{"formula": "gallium nitride (GaN)", "case": "complex formed by a Cd dopant on a Ga site and an O dopant on a N site (CdGa–ON), charge 0", "xc": "r2SCAN", "remark": "such values missed their lab check", "nitrogen 1s initial-state chemical shift in binding energy, referenced to the perfect lattice and averaged over the 2 atoms in the lower-valued of 2 distinct sets lying 2.7 Å from the centre of the defect [eV]": -0.55, "N 1s BE shift vs. defect-free bulk in the initial-state approximation (single atom 2.7 Å from the defect centre, higher-valued of 2 environments at this distance) [eV]": -0.47, "initial-state N 1s core-level binding energy shift relative to the pristine crystal for an atom 3.0 Å from the defect center [eV]": 0.20, "average change in nitrogen 1s binding energy from its perfect-crystal value for 2 atoms 3.3 Å from the defect center (initial-state approximation) [eV]": 0.18, "average change in nitrogen 1s binding energy from its perfect-crystal value for 2 atoms 3.7 Å from the defect center (initial-state approximation) [eV]": 0.15, "average change in nitrogen 1s binding energy from its perfect-crystal value for 2 atoms 4.0 Å from the defect center (initial-state approximation) [eV]": 0.11}